Compound; Space group; Case; experimental value; Functional; Calculated energy band gap [eV]
Pd2Ti3W; Cmmm; under 4.5 GPa; -; hybrid DFT (HSE06); 0.00
AsLa2S; P4/mmm; -; -; AM05; 0.00
Sr2ZnAl6; C2/m; -; -; optPBE-vdW; 0.00
Hf3Pt2SSe9; P3m1; -; -; vdW-DF2; 0.53
SnGe3O4; Pm; -; -; evGW0@PBEsol; 1.51
ordered Cd0.5Hg0.5S; P-4m2; superlattice with 2/2 periodicity; -; HISS; 1.59
LaSi2NbO8; I-4m2; -; -; hybrid DFT (HSE06); 3.79
CdPb4Se2Te3; C2/m; -; -; hybrid DFT (HSE06); 0.65
AlO4ScZn; R3m; -; -; MVS; 4.08
C2NV3; C2/m; -; -; PBEsol+DMFT; 0.00
GeO3Zn ilmenite; -; -; -; hybrid DFT (HSE06); 4.42
AlB2-type B2Hf; -; uniaxial ε_[11-20] = +3%, ε⊥ = 0; unstrained B2Hf (P6/mmm): band gap = 0 eV (a metal, no gap); DFT (r2SCAN); 0.00
BaCd3O8Sn2; Pm; -; -; hybrid DFT (HSE06); 2.42
SnSeS4; P2/m; at 4 GPa; -; MS0; 1.15
AlPO4; I-4; -; AlPO4 (phase not stated): optical gap = 8.1 eV; MN12-SX; 7.24
In4AlN5; Imm2; -1.2% uniaxial strain along [010]; -; hybrid DFT (HSE06); 1.10
ordered PbS0.75Se0.25; P4/mmm; -; -; DFT (r2SCAN); 0.58
BaCdO2; Pnma; lattice fixed to that of SrCdO2; -; HISS; 3.19
Mg2Cu3Ge; R-3m; -; -; DFT (LDA); 0.00
ordered HfAuIn0.25Ga0.75; P-43m; under 1 GPa; -; DD-r2SCANH; 0.83
BrCl3CsNbO; P1; lattice fixed to that of CsVOBrCl3; -; hybrid DFT (HSE06); 3.40
ClK3O; P4/mbm; lattice fixed to that of K3OBr; -; M05; 2.79
ordered In0.25Al0.75N; P3m1; -; -; GW (G0W0@LDA); 2.63
Al4GeHfO10; Amm2; under 5 GPa; -; PBEsol0+SOC; 6.92